{"formula": "TlSe-type TlInTe2", "case": "-3% biaxial strain in the (100) plane, other dimensions held", "xc": "PET-OMat-S (machine-learned potential)", "energy relative to the unstrained cell [meV/atom]": 9.620, "mean in-plane stress, positive in tension [GPa]": -1.622}
{"formula": "Sn2ZrS4Te2", "sg": "P-3m1", "case": "-2.25% uniaxial strain along [11-20]", "xc": "BEEF-vdW", "density of states within about 0.2 eV of the Fermi level [states/eV per atom]": 0.314}
{"formula": "trigonal ordered PbSe0.8Te0.2", "sg": "P-3m1, no. 164", "xc": "PET-OMat-S (machine-learned potential)", "lowest optical phonon at the zone centre (negative if imaginary) [cm⁻¹]": 12.42}
{"formula": "Li2ZnBr2I2", "sg": "P1", "case": "+1% uniaxial strain along [010]", "xc": "MACE-MPA-0 (machine-learned potential)", "energy relative to the unstrained cell [meV/atom]": 0.111, "uniaxial stress, positive in tension [GPa]": 0.109}
{"formula": "Mn2CN2O2", "sg": "C2/m", "xc": "rev-vdW-DF2", "formation energy [eV/atom]": -0.77}
{"formula": "orthorhombic Ni2AgCu5", "sg": "Pmm2, no. 25", "xc": "TASK", "density of states within about 0.2 eV of the Fermi level [states/eV per atom]": 0.442}
{"formula": "hexagonal PuIr3B2", "sg": "P6/mmm, no. 191", "case": "+0.8% biaxial strain in the (0001) plane", "xc": "r2SCAN meta-GGA", "volume [Å³/atom]": 13.6}
{"formula": "tetragonal ZrSnS4", "sg": "P-4m2, no. 115", "xc": "r2SCAN meta-GGA", "density [g/cm³]": 3.933, "mean distance to the nearest neighbour [Å]": 2.561, "lattice constant a [Å]": 7.373, "lattice constant c [Å]": 10.51, "mean distance from the Zr site to its 6 nearest neighbours [Å]": 2.577}
{"formula": "tetragonal YFe2C2", "sg": "I4/mmm, no. 139", "xc": "optPBE-vdW", "formation energy [eV/atom]": -0.31}
{"formula": "tetragonal Pt6CdAl", "sg": "P4/mmm, no. 123", "xc": "r2SCAN meta-GGA", "elastic constant C33 [GPa]": 292.2, "elastic constant C44 [GPa]": 94.20, "Poisson's ratio (Hill average)": 0.360, "longitudinal speed of sound in a polycrystal [km/s]": 4.262, "transverse speed of sound in a polycrystal [km/s]": 1.992, "elastic Debye temperature [K]": 268.2}
{"formula": "Lu2NO", "sg": "R-3m", "xc": "r2SCAN meta-GGA", "formation energy [eV/atom]": -2.61}
{"formula": "rhombohedral SrPdBi2O6", "sg": "R3, no. 146", "xc": "DFT (PBEsol)", "remark": "doubtful: the cell is unstable against strain in DFT", "elastic constant C44 [GPa]": 39.29, "Poisson's ratio (Hill average)": 0.438, "longitudinal speed of sound in a polycrystal [km/s]": 3.932, "transverse speed of sound in a polycrystal [km/s]": 1.306, "elastic Debye temperature [K]": 180.2}
{"formula": "monoclinic ordered Mg0.5Cd0.5Cl", "sg": "C2/m, no. 12", "xc": "r²SCAN+rVV10", "bulk modulus [GPa]": 18}
{"formula": "orthorhombic Mn2Fe4PtNi5", "sg": "Pmm2, no. 25", "xc": "PET-OMat-S (machine-learned potential)", "shear modulus (Hill average) [GPa]": 74.25, "Young's modulus (Hill average) [GPa]": 182.3, "Poisson's ratio (Hill average)": 0.228, "longitudinal speed of sound in a polycrystal [km/s]": 4.638, "transverse speed of sound in a polycrystal [km/s]": 2.753, "elastic Debye temperature [K]": 400.9}
{"formula": "tetragonal Li4PtO4", "sg": "I4/m, no. 87", "xc": "HISS", "remark": "doubtful: it relaxed to a cell whose proportions differ from the given one's by over 8%", "bulk modulus [GPa]": 73}
{"formula": "orthorhombic BaCu2SiTe4", "sg": "I222, no. 23", "xc": "PET-OMat-S (machine-learned potential)", "volume [Å³/atom]": 31.9}
{"formula": "Pd3Ni4", "sg": "Immm", "xc": "r2SCAN meta-GGA", "density of states within about 0.2 eV of the Fermi level [states/eV per atom]": 1.238, "spin polarisation near the Fermi level [%]": -81.67, "largest spin moment on one atom [μB]": 0.886}
{"formula": "monoclinic Pd4Ag5", "sg": "C2/m, no. 12", "xc": "PET-MAD-S 1.6 (machine-learned potential)", "bulk modulus [GPa]": 117}
{"formula": "orthorhombic CoPSiO", "sg": "Pmc2_1, no. 26", "xc": "DFT (PBEsol)", "density of states within about 0.2 eV of the Fermi level [states/eV per atom]": 0.652, "spin polarisation near the Fermi level [%]": -73.37, "largest spin moment on one atom [μB]": 1.424}
{"formula": "rhombohedral Ta5Al2C3", "sg": "R-3m, no. 166", "xc": "r2SCAN meta-GGA", "density [g/cm³]": 12.09, "mean distance to the nearest neighbour [Å]": 2.320, "lattice constant a [Å]": 3.086, "lattice constant c [Å]": 49.72, "mean distance from the Ta site to its first shell of neighbours [Å]": 2.193}
{"formula": "trigonal PbCd2S3", "sg": "P3m1, no. 156", "xc": "HSE06 hybrid DFT", "remark": "doubtful", "mean electron effective mass [m_e]": 0.68}
{"formula": "B2 W0.5Mo0.5", "sg": "Pm-3m, no. 221", "case": "+2% biaxial strain in the (001) plane, other dimensions held", "xc": "DFT (PBEsol)", "density of states within about 0.2 eV of the Fermi level [states/eV per atom]": 0.538, "mean Fermi velocity [10⁵ m/s]": 6.090, "energy relative to the unstrained cell [meV/atom]": 25.79, "mean in-plane stress, positive in tension [GPa]": 13.05}
{"formula": "triclinic C16H4I4N4", "sg": "P-1, no. 2", "case": "at 1.5 GPa", "xc": "rVV10", "volume [Å³/atom]": 13.8}
{"formula": "Pb3ZrSn2O9", "sg": "Cm", "xc": "LAK", "remark": "doubtful: it includes the strain energy of another functional's geometry", "formation energy [eV/atom]": -2.14}